HISS run on tetragonal strontium titanium trioxide, substitutional technetium on the titanium site, net spin 3 μB at charge 0 and 2 μB at charge -1 (remark: depends on the cell's size; may include a distortion of the host itself; such values missed their lab check) finished: vertical photoionization energy (electron release from charge -1) = 1.11 eV, vertical emission energy if radiative (hole capture at charge -1) = 2.95 eV
HSE run on beta-trisilicon tetranitride (P6₃/m), hydrogen interstitial paired with a vacancy on the nitrogen sublattice, on the N site with 3 Si neighbours at a mean 1.74 Å, net spin 0 μB at charge -2 and 1 μB at charge -3 (remark: such energies were too low in their lab check) finished: vertical photoionization energy (electron release from charge -3) = 1.25 eV, vertical emission energy if radiative (hole capture at charge -3) = 4.52 eV
HSE run on zinc-blende InP (F-43m), Ru on In's site, net spin 1 μB at charge 0 and 2 μB at charge -1 (remark: such energies were too low in their lab check) finished: vertical photoionization energy (electron release from charge -1) = 0.28 eV, vertical emission energy if radiative (hole capture at charge -1) = 1.07 eV
DD-r2SCAN run on diamond-cubic Ge (Fd-3m), Pd on Ge's site, net spin 1 μB at charge -1 and 0 μB at charge -2 (remark: the spin is unsure; such values missed their lab check) finished: vertical photoionization energy (electron release from charge -2) = 0.15 eV, vertical emission energy if radiative (hole capture at charge -2) = 0.56 eV